Computed values

CaCuAs in I41md, (110) surface, thickness t = 7.2 Å by r2SCAN → IP 4.07 eV
Y6AsS5 in C2/m by r2SCAN+SOC → enthalpy of formation -2.24 eV/atom